Simulation summary

Sc diffusion along the coincidence interface of Rh(111) with Al-terminated α-Al2O3(0001), matched at 3:1 surface cells, rotated by 30°, Al2O3 strained by -2.2% and -2.2%
functional: r2SCAN
remark: this method missed its lab check; an idealized interface; the cell's two interfaces act on each other across the thin layer
E$_{a}$ along [-101], with any defect formation energy included: 2.53 eV
E$_{a}$ along [1-21], with any defect formation energy included: 2.53 eV
minimum activation energy over directions, referenced to bulk diffusion: -0.98 eV
effective boundary activation energy with segregation, Q$_{gb}$ + E$_{seg}$, minus the bulk activation energy (lowest-Q direction): -2.34 eV